According to DFT-r2SCAN, LiLa₂TaO₆ in No. 87 has a magnetic moment of 0.0 Bohr magnetons per atom.
At the DFT-r2SCAN level, SmGeSb in No. 63 (remark: 4f moments left out) shows a magnetic moment of 0.0 Bohr magnetons per atom.
According to r²SCAN+rVV10, perovskite-type rubidium niobate in No. 38 has a magnetic moment of 0.0 Bohr magnetons per atom.
According to DFT-r2SCAN, ThRhH₅ in No. 26 has a magnetic moment of 0.0 Bohr magnetons per atom.
At the r²SCAN+rVV10 level, CsAg2GaF6 in R3 shows a magnetic moment of 0.0 Bohr magnetons per atom.
According to DFT-PBE, ReCoP in No. 62 has a magnetic moment of 0.0 Bohr magnetons per atom.
According to DFT-PBE, VCoB in P-62m has a magnetic moment of 0.3 Bohr magnetons per atom.
At the r²SCAN+rVV10 level, Ag₄(AsO₄)Cl in No. 82 shows a magnetic moment of 0.0 Bohr magnetons per atom.